Simulation summary

formula; symmetry; system; theory; remark; result; experiment
HgF₂; P4₂/mnm; -; PBE+D4; -; E_form -1.38 eV/atom; HgF2 (cubic, Fm-3m): formation enthalpy = -422.6 kJ/mol (298 K)
Pd₃Ni₃GeSi₂; P-6; -; PET-OMat-S (machine-learned potential); -; "Hill-averaged shear modulus GH 58.09 GPa; Young's modulus (Voigt–Reuss–Hill average) 156.7 GPa; elastic constant C11 244.4 GPa; elastic constant C12 134.2 GPa; elastic constant C13 150.5 GPa; elastic constant C33 198.3 GPa"; -
PdNi₃; Cmmm; -; PW91; -; V/N 12.0 Å³ per atom; -
ZrSnSe₄; P-3m1; lattice fixed to that of ZrSnS₄; DFT-LDA; without LO-TO splitting; ω_max(Γ) 282 cm-1; -
Sr₂LaTaN₄; C2/m; -; MACE-MPA-0 (machine-learned potential); -; lowest zone-center optical phonon frequency (negative if imaginary) -240.4 cm-1; -
PbMg₅S₃Se₃; Cm; -; r2SCAN0; -; theoretical Eg 3.83 eV; -
K₂ReF₄Cl₂; P4/mmm; -; DFT (PBE); doubtful; density of states within about 0.2 eV of the Fermi energy 0.367 states/eV per atom; -
TiTaSi₄; F222; +2% equibiaxial strain in (010), other strain components zero; r2SCAN meta-GGA; -; "density of states within about 0.2 eV of the Fermi energy 0.259 states/eV per atom; mean biaxial stress (tension positive) 9.343 GPa"; -